First-principles data

Ti$_4$CAs$_2$N (P$\bar{3}$m1) by GGA-PBEsol → bulk modulus 188 GPa
MgNbIrZn (F$\bar{4}$3m) by HSE → bulk modulus 171 GPa
ScZnCoGa (F$\bar{4}$3m) by HSE → bulk modulus 123 GPa
TiAlCu$_2$ (P4/nmm) by MACE-MPA-0 (machine-learned potential) → bulk modulus 132 GPa
half-Heusler TiIrAs by PET-OMat-S (machine-learned potential) → bulk modulus 160 GPa
TaNi2Al3 (P4/mmm) by GGA-PBEsol → bulk modulus 172 GPa
NaLi$_3$ZrSe$_4$ (P$\bar{4}$3m) by GGA-PBEsol → bulk modulus 20 GPa
HfGeP (P4/nmm) by GGA-PBEsol → bulk modulus 133 GPa
TiNbGe (Pmmn) by PET-OMAD-S (machine-learned potential) → bulk modulus 141 GPa
TiCu2Ga (F-43m) by GGA-PBEsol → bulk modulus 145 GPa
Ca$_2$NiPtGa (Imm2) by GGA-PBEsol → bulk modulus 78 GPa
CaCdSn$_3$O$_8$ (Cm) by GGA-PBEsol → bulk modulus 117 GPa
In$_2$Al$_5$As$_7$ (R3m) by PET-MAD-S 1.6 (machine-learned potential) → bulk modulus 64 GPa
AuCoO2 (R-3m) by PET-OMAD-S (machine-learned potential) → bulk modulus 202 GPa
SiGeS$_2$Se$_2$ (Imma) by SevenNet-l3i5+D3(BJ) (machine-learned potential) (remark: doubtful: it relaxed to a cell whose proportions differ from the given one's by over 8%) → bulk modulus 16 GPa
Ti$_4$CuAgAl$_6$ (C2/m) by EAM (force field) (remark: doubtful: it relaxed to a cell whose proportions differ from the given one's by over 8%) → bulk modulus 69 GPa
Hg$_2$SiSe$_4$ (I$\bar{4}$) by GGA-PBEsol → bulk modulus 35 GPa
Al4NAs2P (R3m) by GFN1-xTB (tight binding) → bulk modulus 72 GPa
Ni4Ga4SiGe (C2/m) by GGA-PBEsol → bulk modulus 142 GPa
Ag3NbSe2Te2 (Cmm2) by SevenNet-0 (machine-learned potential) → bulk modulus 21 GPa
FrLiHgTeSe (C222$_1$) by PET-MAD-S 1.6 (machine-learned potential) → bulk modulus 22 GPa
BaCoRhGe2 (I-4m2) by SevenNet-l3i5 (machine-learned potential) → bulk modulus 58 GPa
MgHg$_2$Te$_3$ (Cmc2$_1$) by MACE-MPA-0 (machine-learned potential) → bulk modulus 34 GPa
La$_2$Cu (P$\bar{3}$m1) by GGA-PBEsol → bulk modulus 32 GPa